Simulation summary

delafossite CoPdO2, (11-20)-oriented surface, thickness t = 8.6 Å / CHGNet 0.3.0 (machine-learned potential) / surface energy 0.61 J/m2
rutile vanadium dioxide, (100)-oriented surface, thickness t = 4.5 Å / PW91 (remark: doubtful: it includes the strain energy of another functional's geometry) / surface energy 0.73 J/m2
rhombohedral IGZO (R3m, no. 160), (11-20)-oriented surface, thickness t = 5.0 Å / DFT (PBEsol) / surface energy 1.23 J/m2
Cd2ZnSSe2 (I-4m2), (100) surface, 10.5 Å film / DFT (r2SCAN) / surface energy 0.41 J/m2
rhombohedral AgCoY2Sb2 (R3m, no. 160), (11-20)-oriented surface, thickness t = 4.6 Å / WC (remark: doubtful: it includes the strain energy of another functional's geometry) / surface energy 1.23 J/m2
Pb4SnSe5 (R-3m), (11-20) surface, 6.4 Å film / PET-OMAD-S (machine-learned potential) / surface energy 0.56 J/m2
cubic silver oxide, (111)-oriented surface, thickness t = 10.9 Å / DFT (r2SCAN) / surface energy 0.65 J/m2
rhombohedral Pb2GaHg2Pt (R-3m, no. 166), (11-20)-oriented surface, thickness t = 7.1 Å / DFT (PBE) / surface energy 0.41 J/m2